Computed values

| Formula | Case | Method | Remark | Isotropic ⁵¹V hyperfine coupling constant [MHz] | Axial anisotropy (A∥ − A_iso)/2 of the ⁵¹V hyperfine tensor [MHz] |
|---|---|---|---|---|---|
| 4H-SiC | complex of a F interstitial defect and substitutional vanadium on the Si site, 4H polytype, charge -1, spin 1/2, on the hexagonal site of Si, about Cs symmetry, nucleus: V with 1 F at 1.89 Å and 4 C at 1.99 to 2.03 Å, part of the defect and with the most spin | PBEsol on HSE06 geometries | transition-metal guests' couplings missed their lab check; a mean over unlike nuclei or directions; the orbital term is left out, and may be large | -65.5 | -74.5 |